DFT results

Calculations on GaAl₃K₂Rb₂H₁₆ in C2/m, No. 12 with DFT (PBEsol) (remark: doubtful: the cell and its end members may not have kept one structure) yield an E_mix (ref. RbKAl₂H₈ and RbKGa₂H₈, both Cmmm) of 1.946 meV atom⁻¹.

With DFT (PBEsol), we obtain for substitutional oxygen on the nitrogen site (ON) in Li₃BN₂ in I4₁/amd, No. 141 (substituted fraction x = 1/8) a calculated electronic gap between occupied and empty levels of 0.000 eV.